Simulation summary

Calculations on a selenium substitutional on sulfur (Se_S) (site 3 of 4) in monoclinic ordered Hg0.25Zn0.75S [Pm, no. 6] (1 in 16) with DFT-PBEsol yield an energy of substitution of 0.3 eV.
With DFT (r2SCAN), we obtain for S substituting for Cl in Sr3SiCl2 [C2/m] (1 in 10) an energy of substitution of -0.3 eV.